Calculations on NbReP2 [Pmm2] with PET-OMAD-S (machine-learned potential) yield a Hill shear modulus of 94.85 GPa, a Young's modulus (Voigt–Reuss–Hill average) of 247.7 GPa and a highest zone-center phonon frequency of the computed cell of 412.8 1/cm.

Calculations on ThAu [Cmcm] with DFT-r2SCAN yield a computed band gap of 0.00 eV.

Calculations on TiCrN2 [P4/mmm] (1 + 1 superlattice) with DFT-PBE (remark: doubtful: it includes the strain energy of another functional's geometry) yield an E_f of -1.07 eV atom⁻¹.

Calculations on NaAgCl2 [P4/mmm] (1/1 superlattice) with DFT-PBEsol yield a D_calc of 4.023 g cm⁻³, an average nearest-neighbor distance of 2.745 angstrom, a lattice parameter a of 3.894 angstrom, a c lattice constant of 5.491 angstrom, a mean separation ⟨d⟩ between sodium and its 6 closest neighbors of 2.751 angstrom and a mean separation ⟨d⟩ between silver and its 6 closest neighbors of 2.751 angstrom.

With vdW-DF-cx, we obtain for ordered Hf0.5Zr0.5TiN [Pm] (1/1 superlattice) an E_f of -1.55 eV atom⁻¹.

Calculations on ordered Cd0.5Hg0.5S0.5Se0.5 [R3m] with r2SCAN+D4 yield an E_f of -0.50 eV atom⁻¹.

With SevenNet-0+D3(BJ) (machine-learned potential), we obtain for ordered Mg0.5Hg0.5Te [P3m1] a Hill shear modulus of 8.75 GPa, a Young's modulus (Voigt–Reuss–Hill average) of 24.46 GPa, a stiffness matrix element C11 of 52.29 GPa, a stiffness matrix element C12 of 36.28 GPa, a stiffness matrix element C13 of 31.37 GPa and a stiffness matrix element C33 of 56.51 GPa.

With SevenNet-0 (machine-learned potential), we obtain for CoNiAsP [P3m1] (1/1 superlattice) a ΘD (elastic) of 278.1 K.

Calculations on an isolated sheet of Cd2PCl with SevenNet-0+D3(BJ) (machine-learned potential) yield an E_f of -0.33 eV atom⁻¹.

With DFT-HSE06, we obtain for an isolated sheet of ZrS2 (2L, θ = 0°, S aligned over a deeper S atom) an ionization potential (IP) of 7.02 eV.

With DFT-PBEsol, we obtain for MgSiN2 [P3m1] a volume per atom of 10.9 Å3/atom.

With DFT-PBEsol, we obtain for Y2Au2SnGe [P3m1] (2 + 2 superlattice) a computed band gap of 0.00 eV.